GaAl2P3 in P3m1 | HSE | net moment: 0.0 μB/atom
CdAsP in I212121 | r²SCAN | net moment: 0.0 μB/atom